Simulation summary

Calculations on an O atom (bonded to 2 Ga and 1 Zn at 1.82 to 2.01 Å) in low-density amorphous structure of InGaZnO4 at 5.53 grams per cubic centimetre (defect-free, melt-quenched sample 6) with r²SCAN (remark: such values missed their lab check; a learned potential made the glass) yield an oxygen-17 quadrupolar coupling C_Q of 4.93 MHz and a quadrupolar asymmetry of 0.81. With LAK on r²SCAN geometries, we obtain for an O atom (bonded to 1 In, 1 Ga and 2 Zn at 1.90 to 2.38 Å) in a-InGaZnO (In:Ga:Zn = 2:1:3) (defect-free, melt-quenched sample 2) (remark: such values missed their lab check; a learned potential made the glass) an oxygen-17 quadrupolar coupling C_Q of -2.82 MHz.